Simulation summary

| compound | symmetry | method | result |
|---|---|---|---|
| hexagonal Zr5CdPb3 | P63/mcm, hexagonal | r2SCAN meta-GGA | interband imaginary permittivity ε″ at 0.5 eV 51; interband imaginary permittivity ε″ at 0.75 eV 25; interband imaginary permittivity ε″ at 1 eV 24; interband imaginary permittivity ε″ at 1.25 eV 24; interband imaginary permittivity ε″ at 1.5 eV 19; interband imaginary permittivity ε″ at 2 eV 18 |
| orthorhombic Ta2ZnAl | Amm2, orthorhombic | r2SCAN meta-GGA | interband imaginary permittivity ε″ at 0.5 eV 56; interband imaginary permittivity ε″ at 0.75 eV 39; interband imaginary permittivity ε″ at 1 eV 28; interband imaginary permittivity ε″ at 1.25 eV 24; interband imaginary permittivity ε″ at 1.5 eV 23; interband imaginary permittivity ε″ at 2 eV 20 |
| tetragonal NiRhPt2 | P4/mmm, tetragonal | r2SCAN meta-GGA | interband imaginary permittivity ε″ at 3 eV 14; interband imaginary permittivity ε″ at 5 eV 5.1 |
| hexagonal Hf6NiP2 | P-62m, hexagonal | r2SCAN meta-GGA | interband imaginary permittivity ε″ at 3 eV 16; interband imaginary permittivity ε″ at 5 eV 11 |
| tetragonal Zr2Pt9Au | P4/mmm, tetragonal | r2SCAN meta-GGA | interband imaginary permittivity ε″ at 0.5 eV 53; interband imaginary permittivity ε″ at 0.75 eV 34; interband imaginary permittivity ε″ at 1 eV 29; interband imaginary permittivity ε″ at 1.25 eV 23; interband imaginary permittivity ε″ at 1.5 eV 31; interband imaginary permittivity ε″ at 2 eV 38 |
| monoclinic Hf2RhGa2 | C2/m, monoclinic | r2SCAN meta-GGA | interband imaginary permittivity ε″ at 3 eV 12; interband imaginary permittivity ε″ at 5 eV 9.5 |
| tetragonal Sr2AgAu3Al4 | P-4m2, tetragonal | r2SCAN meta-GGA | interband imaginary permittivity ε″ at 3 eV 6.3; interband imaginary permittivity ε″ at 5 eV 5.7 |
| hexagonal ZnC | P63/mmc, hexagonal | r2SCAN+rVV10 | interband imaginary permittivity ε″ at 0.5 eV 12; interband imaginary permittivity ε″ at 0.75 eV 14; interband imaginary permittivity ε″ at 1 eV 5.8; interband imaginary permittivity ε″ at 1.25 eV 4.6; interband imaginary permittivity ε″ at 1.5 eV 4.0; interband imaginary permittivity ε″ at 2 eV 5.5 |